Computed values

| formula | symmetry | system | method | remark | result |
|---|---|---|---|---|---|
| MgO | Fm-3m | N on O's site next to a vacancy of Mg, charge +1, spin 1, about Cs symmetry | HSE | such values missed their lab check; not corrected for spin contamination | zero-field splitting D (spin-spin part only) 41131 MHz; size of the zero-field splitting E (spin-spin part only) 170 MHz |
| amorphous In-Ga-Zn oxide (In:Ga:Zn = 2:1:3) | - | H atom (of a hydroxyl; nearest O at 1.013 and 1.49 Å; its O has Zn at 1.98 Å (which has 4 O), In at 2.17 Å (6 O), Zn at 2.19 Å (5 O)) at interstitial H (charge +1; as a hydroxyl; nearest metals Zn at 2.4 Å, Zn at 2.5 Å, In at 2.5 Å, Ga at 2.7 Å and In at 2.7 Å) | HSE06 on r²SCAN geometries | such values missed their lab check, which had only other elements; a learned potential made the glass; includes a lasting rearrangement of the glass | quadrupole coupling C_Q of ²H 0.157 MHz; field-gradient asymmetry η 0.13 |
| cluster of 2 iron atoms on hydroxylated monoclinic HfO2(-111) with 2.3 terminal OH per nm² and 2.3 bridging OH per nm² | - | lowest-energy non-flat-lying structure | r²SCAN+rVV10 | may include a change of the surface itself | shortest Fe-Fe distance within the cluster 2.18 Å; shortest distance to a surface O atom 2.12 Å; net Bader charge on the cluster 0.32 e; net Hirshfeld spin moment on the cluster 6.1 μB; adhesion energy against the free cluster frozen in this shape (positive if bound) 2.22 eV |
| wurtzite GaN | P6_3mc | Li_Ga-S_N associate, charge +1, spin 1, about Cs symmetry, nucleus: N with 3 Ga at 1.94 to 1.98 Å and 1 Li at 2.12 Å, with the most spin, mean of 2 alike | HSE | - | principal ¹⁴N hyperfine value (smallest in size) -4.46 MHz; principal ¹⁴N hyperfine value (middle in size) -4.75 MHz; principal ¹⁴N hyperfine value (largest in size) 49.3 MHz; core-polarization part of the isotropic ¹⁴N hyperfine coupling -18.3 MHz |
| α-quartz SiO2(0001) bearing 9.7 nm⁻² geminal silanols, OH-to-Cl exchanged at 6.3 nm⁻² | - | one impact of a neutral 50 eV Ar atom, normally incident, aim offset 0.1 Å from the highest Si atom, line passing Cl (2.7 Å above the top) at 1.97 Å and H (1.7 Å above the top) at 1.32 Å, slab 0 K, depth origin at the host's highest atom, increasing downward, negative above | r²SCAN molecular dynamics | the total energy wasn't well conserved; one trajectory, not a mean | kinetic energy of the projectile (at 493.9 fs) 0.39 eV |
| amorphous Ga-Zn oxide (Ga:Zn = 1:1) | - | mean spectrum of 8 random O atoms, defect-free, quenched sample 4, 1 eV broadening, energy scale calibrated to ZnO's measured peak | LAK with a full core hole on r²SCAN geometries | such values missed their lab check; a learned potential made the glass | onset of the O K-edge absorption (where the cross-section reaches 0.25 Mb) 532.34 eV; centroid of the O K-edge absorption (over 528 to 548 eV) 538.75 eV; peak energy of the O K-edge absorption (the only peak) 534.9 eV |
| amorphous In-Ga oxide (In:Ga = 1:5) | - | Ga atom (neighbours O at 1.85, 1.85 and 1.85 Å; H at 1.59 Å; nearest metal Ga at 2.96 Å; 1.59 Å from the defect) at interstitial H (charge -1; as H on metal; nearest metals Ga at 1.6 Å, In at 2.3 Å, Ga at 3.0 Å, In at 3.1 Å and Ga at 3.2 Å) | r²SCAN | not checked against measurements; a learned potential made the glass; usually not the lowest form at this charge; without the cell's charged background, about 0.2 eV higher per unit of positive charge; with the core hole its sign may differ | initial-state Ga 1s binding-energy shift (relative to its element's mean in the defect-free film) -0.07 eV; initial-state Ga 1s binding-energy shift (relative to the same atom without the defect) -0.37 eV |
| (010)-oriented monoclinic HfO2 between two (001)-oriented TiN electrodes | - | N atom (bonded to 6 Ti at 2.02 to 2.15 Å; 3.0 Å from the defect's centre; 2.1 Å into the electrode from the electrode's outer plane) at C on N's site (in the electrode's outer plane) in a stack | LAK ΔSCF on r²SCAN geometries | atoms' shifts narrowly missed their lab check; one small model of the interface; the stack has a lower, rebuilt form | core-level N 1s binding energy (from the Fermi level, calibrated to one measured line) 397.12 eV; core-level N 1s binding-energy shift (relative to the mean line inside the electrode without the defect) 0.15 eV |
| a-Ga-Zn-O (cation ratio Ga:Zn = 5:1) | - | Ga atom (bonded to 4 O; 2.68 Å from the defect) at interstitial H (charge +1; as a hydroxyl; nearest metals Ga at 2.5 Å, Ga at 2.6 Å, Ga at 2.6 Å, Ga at 2.7 Å and Ga at 3.3 Å) | r²SCAN | not checked against measurements; a learned potential made the glass; includes a lasting rearrangement of the glass; without the cell's charged background, about 0.2 eV higher per unit of positive charge; with the core hole its sign may differ | initial-state Ga 1s binding-energy shift (relative to its element's mean in the defect-free film) 0.32 eV; initial-state Ga 1s binding-energy shift (relative to the same atom without the defect) 0.08 eV |
| atomic O on Me-amd-precovered (2.4 nm⁻²) Ru(10-15) | - | 1.69 nm² cell, Me-amd: N,N'-dimethylacetamidinate | r²SCAN+rVV10//rev-vdW-DF2 | the same calculation in rev-vdW-DF2 missed its lab check on clean surfaces; the clean surface's cell may differ in width | change in adsorption energy from the clean surface (positive if weaker) 0.16 eV |
| oxygen-vacancy–nitrogen complex near the interface of an amorphous HfO2 film on amorphous SiO2 | - | 1.2 Å deep in a-HfO2, measured from interface 1 | r²SCAN | one site in one model; a metastable level in HSE06; the passivant doesn't stay bonded at the defect; a nearby site is lower; a lower state of another sort isn't counted; includes a wider rearrangement of the stack; an unsure charge correction; the same calculation in HSE06 missed its lab check | transition level above valence band of amorphous HfO2 (+5/+4) 1.24 eV |
| gallium substituting for hafnium near the interface of amorphous HfO2 on amorphous In3GaZn2O8 | - | a-HfO2 side, 5.8 Å from interface 2, site with 6 O nearest neighbors | HSE | one site in one model; a metastable level; this method missed its lab check | transition level above valence band of amorphous In3GaZn2O8 (0/-1) 1.01 eV; transition level below conduction band of amorphous In3GaZn2O8 (0/-1) 1.25 eV; transition level above valence band of amorphous HfO2 (0/-1) 0.92 eV; transition level below conduction band of amorphous HfO2 (0/-1) 4.64 eV |
| the aqueous cleavage of the Ge-Ge bond of GeH2-Ge on an edge of a ten-atom cage cut from germanium and capped with H, as on a (100) face (a cluster model of germanium) by water | - | 3 further explicit waters, in pure water, direct path with no adduct | r²SCAN-D4/SMD//B3LYP-D4 | this method missed its lab check; the change with temperature is unreliable; rough, as its top isn't a saddle; ωB97M-V's barriers for Ge and SiGe are far above those from measured etch rates | log10 of the Eyring rate per bond in s⁻¹ (80 °C, in pure water) -11.9; log10 of the Eyring rate per bond in s⁻¹ (160 °C, in pure water) -8.8 |
| corundum (Al2O3) | - | Hf_Al-Zn_Al associate, charge +1, spin 1/2, about C1 symmetry, nucleus: O with 3 Al at 1.82 to 1.94 Å and 1 Zn at 1.92 Å, 3.09 Å from the atom with the most spin | DD-PBE0 on HSE06 geometries | HSE06, which gave the structure, may spread the hole too far | isotropic ¹⁷O hyperfine coupling a -7.50 MHz; axial ¹⁷O hyperfine coupling b (A∥ = a + 2b) -11.4 MHz; quadrupole coupling eQVzz/h of ¹⁷O 2.71 MHz; net spin on the atom (in its Voronoi cell) 0.063 electrons |
| gas-phase dissociative electron attachment e⁻ + La(NH2)(NEtMe)2 → La(NEtMe)2⁻ + NH2 | - | - | PBE0-D3(BJ)//ωB97X-D3(BJ) | not checked against measurements | thermochemical threshold energy at 0 K 3.37 eV |
| interstitial O atom near the interface of Al2O3 with Al0.25Ga0.75N(0001) | - | 5.4 Å into the Al0.25Ga0.75N from interface 2, the N face, (000-1), of Al0.25Ga0.75N against Al2O3, bonded to 2 Al + 2 Ga at charge +2, bonded to 2 Al + 1 N at charge 0 | HSE | one site in one model | net spin moment (charge state 0) 0.00 μB; length of the O atom's shortest bond, to N (charge state 0) 1.437 Å; intrinsic atomic orbital (IAO) charge of the O atom (charge state 0) -0.57 e |
| (0001) surface of AlN with three fluorine atoms for every four outermost aluminum atoms | - | surface F atom (bonded to Al; accepting an H bond from N; 0.1 Å below the adsorbate-free surface's top heavy atom; F-Al 1.67 Å; one of 3 alike) beside intact adsorbed NH3, surface coverage 1.00 nm⁻² | r²SCAN on r²SCAN+rVV10 geometries | the slab has an unscreened polarization field; a bond of the surface opens | Bader charge of F (ground state) -0.85 e; Bader charge of F (with the core hole, counting its charge) -0.01 e; range of the initial-state F 1s shifts over the like atoms (highest less lowest) 0.15 eV |
| nitrogen substituting for oxygen near the interface of amorphous SiO2 on amorphous InGaZnO4 | - | layer: amorphous InGaZnO4, distance from interface 1: 3.0 Å, bonded atoms: 1 Ga + 1 In + 2 Zn | HSE | one site in one model; this method missed its lab check | isotropic N-14 hyperfine coupling of the atom with the most spin (charge state 0) 27.9 MHz |
| Co-for-Si substitution at the (114)[1-10] symmetric tilt grain boundary in WSi2 with the C11b structure | - | solute concentration at the boundary of 1 atom/0.82 nm² | r²SCAN | not checked against measurements; may not be fully relaxed; the fracture surfaces are metastable | Rice-Wang change in the work of separation per solute atom (negative if embrittling) (solute left where the cleavage finds it) 1.74 eV; change in the work of separation per area (solute left where the cleavage finds it) 0.34 J/m²; free-surface segregation energy from a substitutional site in bulk WSi2 (negative if bound) (solute left where the cleavage finds it) -0.54 eV |
| pristine Co(0001) | - | Hf atom (bonded to 10 C and 2 Cl, and to 2 Co of the surface) of intact adsorbed HfCp2Cl2, surface coverage 1.19 nm⁻² | r²SCAN ΔSCF on r²SCAN+rVV10 geometries | not checked against measurements; less sure for a transition metal in a compound | core-level Hf 4f7/2 binding-energy shift (relative to Hf bonded to 2 Cl and 10 C in gaseous HfCp2Cl2, after adding the adsorbate-free surface's work function) -0.73 eV; initial-state part of the Hf 4f7/2 shift (relative to Hf bonded to 2 Cl and 10 C in gaseous HfCp2Cl2, after adding the adsorbate-free surface's work function) 1.76 eV; final-state (screening) part of the Hf 4f7/2 shift (relative to Hf bonded to 2 Cl and 10 C in gaseous HfCp2Cl2, after adding the adsorbate-free surface's work function) -2.49 eV |
| Ta(OH)3I2 + H2O → Ta(OH)4I + HI protolysis transition state in the gas phase | - | step 2 of 2 along the singlet reaction coordinate | ωB97X-D3(BJ) | - | Ta-I distance (bond that the reaction breaks) 4.30 Å; Ta-I Mayer bond order (bond that the reaction breaks) 0.04; H-O distance (bond that the reaction breaks) 1.35 Å; H-O Mayer bond order (bond that the reaction breaks) 0.26; Ta-O distance (bond that the reaction forms) 2.03 Å; Ta-O Mayer bond order (bond that the reaction forms) 0.78 |
| Si2H6(ads) → SiH3SiH2(ads) + H(ads) on Si-terminated NbSi2(10-12), CH3O-precovered at 7.8 nm⁻² | - | supercell area of 1.53 nm² | harmonic transition-state theory on rev-vdW-DF2 | this method missed its lab check on clean surfaces' barriers; the surface itself rearranges; an adsorbed state may be short-lived; the barrier may be far too high, as the top wasn't joined to the reactant; no saddle, as the path falls straight to the products | log10 of the backward rate constant in s⁻¹ (300 °C, per site at unit coverages) 8.6 |
| amorphous In-Ga-Zn oxide (In:Ga:Zn = 1:2:1) | - | O atom (bonded to 1 In, 1 Ga and 1 Zn; 2.66 Å from the defect) at interstitial H (charge +1; as a hydroxyl; nearest metals Ga at 2.4 Å, Zn at 2.6 Å, Ga at 2.7 Å, Ga at 3.3 Å and In at 3.4 Å) | LAK on r²SCAN geometries | such values missed their lab check; a learned potential made the glass | quadrupole coupling C_Q of ¹⁷O 5.54 MHz |
| (OH + H)/Si0.5Ge0.5(100) (Si–OH and Ge–H on each dimer, alternate sides of the row) | - | surface O atom (bonded to H, and to Si of the adsorbate; donating an H bond to O; 0.2 Å above the adsorbate-free surface's top heavy atom) beside reacted SiHMe3 (split into C3H10OSi (with OH from the slab, with no bond to the surface) and H (on Si)), surface coverage 0.82 nm⁻² | r²SCAN+rVV10 | one random arrangement of the alloy; other products may be lower | bond length O-H 0.97 Å; bond length O-Si (to the adsorbate) 1.65 Å; hydrogen-bond length from H to its acceptor (donated to O) 1.88 Å |